{"formula": "Sr2ZrSnO6", "sg": "I4/m", "xc": "rigid-ion Morse (force field)", "remark": "without LO-TO splitting", "highest optical phonon frequency at Γ [1/cm]": 903}
{"formula": "Co-Pt-Cu compound Co2PtCu", "sg": "Pmmm", "xc": "EAM (force field)", "remark": "without LO-TO splitting", "highest optical phonon frequency at Γ [1/cm]": 281}
{"formula": "Al2InGa3Sb6 (aluminum indium gallium antimonide)", "sg": "Cm", "xc": "PET-MAD-S 1.6+D3(BJ) (machine-learned potential)", "remark": "without LO-TO splitting", "highest optical phonon frequency at Γ [1/cm]": 318}
{"formula": "BaCa2F6 (barium calcium fluoride)", "sg": "Immm", "xc": "PET-MAD-S 1.6 (machine-learned potential)", "remark": "without LO-TO splitting", "highest optical phonon frequency at Γ [1/cm]": 367}